O8 Ti1 Zr3 (space group Amm2) | DFT (PBEsol) | calculated E_g (direct): 2.877 eV
N1 W2 (space group P3̄1m), (0001) biaxial strain, ε = +2% | PET-OMat-S (machine-learned potential) | E_strain: 8.055 meV per atom | average in-plane stress (σ_xx + σ_yy)/2 (tensile > 0): 4.718 GPa
Cd1 Te2 Zn1 (space group P4̄m2) | PET-MAD-S 1.6 (machine-learned potential) | lowest zone-center optical phonon frequency (negative if imaginary): 48.23 1/cm
Ca1 Sc2 Si2 (space group P4mm) | MS2 | calculated E_g (direct): 0.739 eV